Calculated properties

ordered Cd0.25Hg0.5Zn0.25Te0.75S0.25 (space group #6) / HSE / ΔE_mix vs. Amm2 CdHg2ZnTe4 and Amm2 CdHg2ZnS4 33.40 meV/atom